First-principles data

HfGeO4 in P2/c by DFT (PBE) => static εr 14.6
AuLiGa in F-43m, (110) surface, 19.1 Å film by DFT (PBEsol) => surface energy σ 0.69 J/m^2
InN5Sc3Y in R3m, No. 160, Si atom occupying a N lattice site (site 4 of 5), 1 out of 15 by vdW-DF (remark: doubtful: it includes the strain energy of another functional's geometry) => ΔE_sub 6.12 eV
HgP6Sn3Zn2 in P-4m2, No. 115, In atom occupying a Sn lattice site (site 2 of 2), 1 out of 6 by DFT (PBE) => a 4.069 Å, lattice constant c 17.54 Å, average of the 4 shortest interatomic distances from the doping site 2.566 Å, change in cell volume per atom -0.144 %